DFT results

β-O2Pb in P4_2/mnm, No. 136, Mg_Pb, 1 out of 8 by PBEsol -> substitution energy -0.18 eV
(110)-oriented FeIrRuSi surface in F-43m, No. 216, 4.2 Å thin film by r²SCAN+rVV10 (remark: doubtful: it includes the strain energy of another functional's geometry) -> surface energy 2.47 J/m2
O8SiSn3 in P3m1, No. 156 by HSE06 -> volume 25.0 Å³/atom
(010)-oriented Mo3Nb2Ti surface in Cmm2, No. 35, 6.8 Å thin film by r²SCAN -> work function 4.67 eV
Sn3Ge6Si14P in P1, far pair by HSE06 (remark: doubtful: it includes the strain energy of another functional's geometry) -> interaction energy of the pair (negative for attraction) 0.631 eV
(100)-oriented Ag2BaSe2SiTe2 surface in C2, No. 5, 3.7 Å thin film by HISS -> computed band gap 2.77 eV
BeTlBr3 in C2/m, (001) surface, 16.3 Å film by PBEsol -> surface energy 0.03 J/m2
NdSb2O4I in P4/mmm by SOGGA11 -> computed band gap 0.00 eV
MnSn in P6/mmm, (10-11) surface, 10.6 Å film by HSE06 -> density of states within about 0.2 eV of the Fermi level 0.359 states/eV per atom, spin polarisation near the Fermi level -4.65 %, largest spin moment on one atom 4.282 μB
monoclinic NbTe2 in C2/m, Au substituting for Nb (site 2 of 2), 1 in 9 by vdW-DF2 -> density of states within about 0.4 eV of the Fermi level 0.543 states/eV per atom
(110)-oriented CrMo surface in Pm-3m, No. 221, 6.3 Å thin film by PBEsol -> work function 4.80 eV
ZrTiGeSi3 in C2 by r²SCAN+rVV10 (remark: doubtful: it includes the strain energy of another functional's geometry) -> energy of formation -0.49 eV/atom